Computed values

single K atom on free-standing monolayer 1H-MoTe2 with one Te of the top layer substituted by O, where it lands from above, in a periodic sheet of 63 atoms
functional: HSE06+rVV10 on r²SCAN+rVV10 geometries
energy of the highest occupied state referenced to the atom-side vacuum level: -4.26 eV
LUMO energy relative to the vacuum level on the atom's side: -3.34 eV